{"formula": "rock-salt SnSe", "sg": "Fm-3m, cubic", "measured": "SnSe (Pnma): transverse speed of sound 1250 m/s (ultrasonic pulse echo); SnSe (orthorhombic, Pnma): Debye temperature 210 K (80 K); SnSe (α, Pnma): longitudinal speed of sound 2717 m/s, or 2.717 km/s", "xc": "MACE-MPA-0 (machine-learned potential)", "longitudinal sound speed in the polycrystalline material [km/s]": 3.534, "transverse sound velocity vt of the polycrystalline aggregate [km/s]": 1.831, "Debye temperature derived from elastic moduli [K]": 201.9}
{"formula": "rock-salt ScN", "measured": "Debye temperature 721 K", "xc": "DFT (PBE)", "longitudinal sound speed in the polycrystalline material [km/s]": 9.812, "transverse sound velocity vt of the polycrystalline aggregate [km/s]": 6.079, "Debye temperature derived from elastic moduli [K]": 885.5}
{"formula": "β-LiPb", "sg": "Pm-3m", "xc": "MACE-MPA-0 (machine-learned potential)", "longitudinal sound speed in the polycrystalline material [km/s]": 2.528, "transverse sound velocity vt of the polycrystalline aggregate [km/s]": 1.369, "Debye temperature derived from elastic moduli [K]": 160.2}
{"formula": "B2 IrAl", "xc": "SevenNet-0 (machine-learned potential)", "longitudinal sound speed in the polycrystalline material [km/s]": 4.573, "transverse sound velocity vt of the polycrystalline aggregate [km/s]": 1.506, "Debye temperature derived from elastic moduli [K]": 213.0}
{"formula": "Ba2YbSbO6", "sg": "Fm-3m", "xc": "MACE-MPA-0+D3(BJ) (machine-learned potential)", "longitudinal sound speed in the polycrystalline material [km/s]": 4.875, "transverse sound velocity vt of the polycrystalline aggregate [km/s]": 2.748, "Debye temperature derived from elastic moduli [K]": 366.5}